First-principles data

compound & space group & functional & energy per atom referenced to the I4/m atomic arrangement [meV/atom] \\
\hline
tetragonal Sr2HfZrO6 & P4/mcc & LDA & 0.389 \\